formula	symmetry	functional	net moment [μB/atom]
Ca7MgGe16O40	Cm	r²SCANh	0.00